DFT results

Formula; Symmetry; Theory; Result
β-BaMo2TeO9; -; r2SCAN; "rms displacement of Ba along the a axis at 298 K 0.144 Å; RMS atomic displacement (Ba, b axis, 298 K) 0.108 Å; square root of the c-axis mean-square displacement (MSD) of Ba at 298 K 0.098 Å; rms displacement of Mo along the a axis at 298 K 0.090 Å; RMS atomic displacement (Mo, b axis, 298 K) 0.085 Å; square root of the c-axis mean-square displacement (MSD) of Mo at 298 K 0.076 Å"
AgCuFeF6; C2/c; r2SCAN+U; "rms displacement of Fe along the a axis at 298 K 0.108 Å; RMS atomic displacement (Fe, b axis, 298 K) 0.104 Å; square root of the c-axis mean-square displacement (MSD) of Fe at 298 K 0.138 Å; rms displacement of F along the a axis at 298 K 0.144 Å; RMS atomic displacement (F, b axis, 298 K) 0.140 Å; square root of the c-axis mean-square displacement (MSD) of F at 298 K 0.164 Å"
Er2SiO4Se; Pbcm; r2SCAN; "rms displacement of O along the a axis at 298 K 0.072 Å; RMS atomic displacement (O, b axis, 298 K) 0.074 Å; square root of the c-axis mean-square displacement (MSD) of O at 298 K 0.076 Å; rms displacement of Se along the a axis at 298 K 0.082 Å; RMS atomic displacement (Se, b axis, 298 K) 0.089 Å; square root of the c-axis mean-square displacement (MSD) of Se at 298 K 0.079 Å"
La3Y13O24; C2; r2SCAN; "rms displacement of La along the a axis at 298 K 0.067 Å; RMS atomic displacement (La, b axis, 298 K) 0.068 Å; square root of the c-axis mean-square displacement (MSD) of La at 298 K 0.066 Å; rms displacement of Y along the a axis at 298 K 0.065 Å; RMS atomic displacement (Y, b axis, 298 K) 0.064 Å; square root of the c-axis mean-square displacement (MSD) of Y at 298 K 0.065 Å"
NiAs2O4; P42/mbc; r2SCAN+U; "square root of the c-axis mean-square displacement (MSD) of Ni at 298 K 0.067 Å; Ni RMS displacement ⊥ c at 298 K 0.084 Å; square root of the c-axis mean-square displacement (MSD) of As at 298 K 0.083 Å; As RMS displacement ⊥ c at 298 K 0.087 Å; square root of the c-axis mean-square displacement (MSD) of O at 298 K 0.080 Å; O RMS displacement ⊥ c at 298 K 0.109 Å"
Zr2Ti2C3; C2/m; r2SCAN; "rms displacement of C along the a axis at 298 K 0.064 Å; RMS atomic displacement (C, b axis, 298 K) 0.060 Å; square root of the c-axis mean-square displacement (MSD) of C at 298 K 0.062 Å"
AuScSnS3; Cmcm; r2SCAN; "rms displacement of Sn along the a axis at 298 K 0.103 Å; RMS atomic displacement (Sn, b axis, 298 K) 0.112 Å; square root of the c-axis mean-square displacement (MSD) of Sn at 298 K 0.191 Å; rms displacement of S along the a axis at 298 K 0.103 Å; RMS atomic displacement (S, b axis, 298 K) 0.116 Å; square root of the c-axis mean-square displacement (MSD) of S at 298 K 0.087 Å"
LuY15O24; C2; r2SCAN; "rms displacement of O along the a axis at 298 K 0.075 Å; RMS atomic displacement (O, b axis, 298 K) 0.075 Å; square root of the c-axis mean-square displacement (MSD) of O at 298 K 0.075 Å"
NdSbO4; P21/c; r2SCAN; "rms displacement of O along the a axis at 298 K 0.088 Å; RMS atomic displacement (O, b axis, 298 K) 0.082 Å; square root of the c-axis mean-square displacement (MSD) of O at 298 K 0.078 Å"
LiSrP; P63/mmc; r2SCAN; "square root of the c-axis mean-square displacement (MSD) of Li at 298 K 0.166 Å; Li RMS displacement ⊥ c at 298 K 0.110 Å; square root of the c-axis mean-square displacement (MSD) of Sr at 298 K 0.095 Å; Sr RMS displacement ⊥ c at 298 K 0.103 Å; square root of the c-axis mean-square displacement (MSD) of P at 298 K 0.108 Å; P RMS displacement ⊥ c at 298 K 0.084 Å"
RbZn4As2P; P4/mmm; r2SCAN; "square root of the c-axis mean-square displacement (MSD) of P at 298 K 0.106 Å; P RMS displacement ⊥ c at 298 K 0.125 Å"
Y3AuO6; P-1; r2SCAN; "rms displacement of Y along the a axis at 298 K 0.061 Å; RMS atomic displacement (Y, b axis, 298 K) 0.071 Å; square root of the c-axis mean-square displacement (MSD) of Y at 298 K 0.077 Å; rms displacement of Au along the a axis at 298 K 0.064 Å; RMS atomic displacement (Au, b axis, 298 K) 0.055 Å; square root of the c-axis mean-square displacement (MSD) of Au at 298 K 0.058 Å"